Calculated properties

Crystal & Space group & System & Functional & Remark & Result \\
\hline
hexagonal La2O3 & P-3m1 & Sn at the La position (Sn_{La}), net spin 0 μB at charge +1 and 1 μB at charge 0, in a metastable form at charge +1 & HSE06 & one charge is never the lowest (negative U); the host also self-traps holes; such barriers missed their lab check, and real ones can be far lower & hole capture barrier E_b (classical, CCD, initial charge state q = 0) 0.65 eV; Marcus-theory energy barrier to hole capture, initial charge 0 0.38 eV \\
Ru & P6_3/mmc & substitutional Cu-S pair (both on Ru sites), 96-site supercell, 3.42 Å apart, on lattice sites 3.79 Å apart, sharing 4 host neighbours & r²SCAN & - & d_min(S-Ru) 2.34 Å; off-center displacement of S 0.51 Å \\
ScF3(100) at its fivefold site & - & reaction Sc* + 3 F* + 2 Hacnac(g) → Sc vacancy + ScF(acnac)2(g) + 2 HF(g) (acnac = 4-iminopent-2-en-2-olate) at a top Sc atom (originally bonded to 5 F), 1.62 nm² cell & RPBE//r2SCAN+rVV10 & r2SCAN+rVV10 missed its lab check on which materials etch; includes a rearrangement of the surface; the vacancy's form may be peculiar to r2SCAN+rVV10 & overall ΔE per removed atom 4.53 eV \\
aqueous cleavage of the Si-H bond of Si(OH)-H on an edge of a ten-atom cage cut from silicon and capped with H, as on a (100) face (a cluster model of silicon) by OH⁻ with N(CH3)4⁺ & - & 3 further explicit waters, etchant at 1 mol/L, its parts already together, associative path & B3LYP-D4/C-PCM & this method missed its lab check & free energy rise between the two structures that determine the ωB97M-V barrier (25 °C) 77.0 kJ/mol \\
bilayer of GaSe-type Ga2SSe (S-Ga-Ga-Se from the bottom) on ZrS2 in AbC AccA stacking & - & sites lettered from the bottom, anions in capitals, strained to a common lattice & rev-vdW-DF2 & not checked against measurements; sensitive to the choice of valence shells & distance from the top atomic plane of the lower layer to the bottom atomic plane of the upper layer 3.019 Å \\
amorphous Ga-Zn oxide (Ga:Zn = 1:5) & - & O atom (neighbours Zn at 1.91 Å (which has 4 O), Zn at 1.92 Å (4 O), Zn at 1.99 Å (5 O), Zn at 2.05 Å (4 O)), defect-free, quenched sample 6, 1 eV broadening, energy scale calibrated to ZnO's measured peak & r2SCAN with half a core hole & such values missed their lab check; a learned potential made the glass & rising-edge energy at 0.25 Mb in the O K-edge absorption spectrum 531.89 eV; O K-edge XAS centroid (528–548 eV) 539.27 eV; 1st peak energy in O K-XANES (of 3 peaks) 534.5 eV; O K-edge NEXAFS peak energy (2nd peak out of 3) 540.4 eV; photon energy at the 3rd of 3 O K-edge absorption maxima 547.1 eV \\
gaseous OsOF4 & - & name: tetrafluorooxoosmium & binary-encounter-Bethe (BEB) theory on G0W0 levels//ωB97X-D3(BJ) & not checked against measurements & Maxwellian electron-impact ionization rate coefficient at T_e = 2 eV 4.8e-17 m³/s; Maxwellian electron-impact ionization rate coefficient at T_e = 3 eV 6.2e-16 m³/s; Maxwellian electron-impact ionization rate coefficient at T_e = 5 eV 6.2e-15 m³/s; Maxwellian electron-impact ionization rate coefficient at T_e = 10 eV 4.6e-14 m³/s \\
amorphous In-Ga-Zn-O (In:Ga:Zn = 1:2:1) & - & 14 O atoms (those within 4 Å of the defect) at an O vacancy holding one H (charge -1; as H on metal; the missing O was bonded to 1 In, 1 Ga and 1 Zn; nearest metals In at 1.6 Å, Zn at 1.9 Å, Ga at 2.1 Å, Ga at 3.1 Å and Ga at 3.3 Å) & r²SCAN & not checked against measurements; a learned potential made the glass; it may ionize in a larger cell; metals trap two of the electrons, and in HSE06 such forms are almost never as stable as charge +1; includes a lasting rearrangement of the glass; without the cell's charged background, about 0.2 eV higher per unit of positive charge & mean initial-state chemical shift in O 1s binding energy with respect to the same sites in the defect-free host -0.08 eV \\
W thermal ALD on W(110) with WOF4 as the precursor and SiH(CH3)3 as the co-reactant & - & doses: 10 Pa for 2 s then 100 Pa for 10 s, with 5 s purges & a mean-field microkinetic model on rev-vdW-DF2 (worse than guessing on published processes) & this model missed its lab check; saturation is unsure, as dense layers rebuild the surface; no growth of W, with solid C favoured; that may be false, as this functional puts deposition too far uphill & net W growth per cycle at 100 °C 0.00 atoms/nm²; net W growth per cycle at 300 °C 0.00 atoms/nm²; net W growth per cycle at 400 °C 0.00 atoms/nm² \\
osmium silicide OsSi & Pm-3m & unsupported 1.03-nm-thick nanosheet with (100) faces, made, 7 atomic layers, both faces Si-terminated, 300 K, current along [011] & RPBE on rescaled r2SCAN geometries & not checked against measurements; functionals differ widely on its moments & width-normalised ballistic conductance for a chemical potential shift of -0.2 eV 10.2 G₀/nm; width-normalised ballistic conductance for a chemical potential shift of -0.1 eV 10.8 G₀/nm; width-normalised ballistic conductance for a chemical potential shift of +0.1 eV 11.6 G₀/nm; width-normalised ballistic conductance for a chemical potential shift of +0.2 eV 10.3 G₀/nm \\
Si–O bond cleavage in Si(OH)3-OSiH3 (a cluster model of SiO2) by H3PO4 in aqueous solution & - & 6 further explicit waters, etchant at 1 mol/L, associative path & ωB97M-V/SMD//B3LYP-D4 & this method missed its lab check & ΔE_elec of the reactant complex vs. separated reactants -53.5 kJ/mol; ΔE_elec of TS1 (Si-O formation) vs. separated reactants -25.0 kJ/mol; ΔE_elec of the first intermediate (adduct) vs. separated reactants -33.8 kJ/mol; E_el(TS2, H transfer) − E_el(separated reactants) -17.9 kJ/mol; electronic energy ΔE of the third TS (rupture of the Si–O bond) measured from the isolated reactants -3.0 kJ/mol; electronic energy of the post-reaction complex with respect to the separated reactants -44.8 kJ/mol \\
diamond cubic Si & - & Au-Ga pair (Au_{Si}–Ga_{Si}), charge +1, spin 1/2, about Cs symmetry, nucleus: Au with 3 Si at 2.42 to 2.44 Å and 1 Ga at 2.64 Å, part of the defect, 2.42 Å from the atom with the most spin & PBEsol on HSE06 geometries & - & Voronoi atomic spin population ρ 0.125 electrons \\
wurtzite GaN with 12.5% Mg and 12.5% Sn on the cation sublattice & - & stress-free, one quasi-random Ga36Mg6Sn6N48 cell, single domain & r2SCAN+rVV10 & - & frozen-ion piezoelectric stress coefficient e33 -0.73 C/m²; internal-strain term of e33 1.78 C/m²; C33 at fixed internal atomic coordinates 418 GPa \\
a-Al2O3 surface at a coverage of 7.2 OH/nm² & - & band of the bend of OH bonded to Al (mixed with the Al-O stretch of OH bonded to Al; motion of the slab's own bonds; the higher in wavenumber of 2 such; one mode per cell) at the reacting site before the step O-H* + HfCl4 → O-HfCl3* + HCl, 1.1 nm² cell & r2SCAN+rVV10 & such values missed their lab check in r2SCAN+rVV10; one small patch, and a learned potential made the glass; other bonds also changed, which the equation doesn't show & harm. freq. 743 cm^-1 \\
first transition state in the aqueous cleavage of the Ge-O bond of Ge(GeH3)(OH)2-OGeH3 (a cluster model of germanium's native oxide) by HCl & - & 3 further explicit waters, etchant at 1 mol/L, its parts already together, associative path; at this point: Ge-Cl forms and H transfer & B3LYP-D4/C-PCM & - & length of the Ge–O bond to the leaving group 1.854 Å; magnitude of the imaginary vibrational frequency 380 cm^-1; forming Ge–Cl bond distance 2.932 Å; entering group–reaction centre–leaving group angle 171 deg \\
ZrN (100) surface, bare before adsorption, with 19.1 × 10¹⁴ Cl atoms/cm² adsorbed & - & 0.84 nm² cell & r2SCAN+rVV10 & a rebuilt layer, which a real surface needn't reach; from a provisional projection; its electronic state is in doubt; the slab may be too thin & initial-state average ICOHP of the back bonds to N left unbroken, for surface Zr that gains 1 added Cl neighbours -3.29 eV; avg. ICOHP (Zr–N back bonds, intact), after modification, surface Zr bound to 1 added Cl -3.53 eV \\